DFT results

crystal  symmetry  method  computed electronic band gap [eV]
CaPb2Br6  R-3m  PBE0  4.20